Computed values

B3LYP-D4/C-PCM gives the breaking of the In-P bond in a cluster model of InP, InCl2(H2O)-PH2, on reaction with HCl in the aqueous phase (reactants plus 3 explicit H2O, preformed etchant complex conc. 1 M, incoming group attaches to the metal first) (remark: this method missed its lab check; the metal has fewer neighbors than in many solids, so may react far more easily than its film; the metal may hold too few waters; ωB97M-V's barriers on metals are below measured ones) a Gibbs energy rise at 25 °C (between the two points that set ωB97M-V's barrier) of 38.6 kJ/mol. B3LYP-D4/C-PCM gives the aqueous cleavage of the Si-O bond of Si(OH)2-O in the ring Si(OH)2O(SiH2O)4 (a cluster model of SiO2) by OH⁻ (3 added explicit waters, c(etchant) = 1 mol/L, along the associative path) (remark: this method missed its lab check) a Gibbs energy rise at 25 °C (between the two points that set ωB97M-V's barrier) of 80.0 kJ/mol.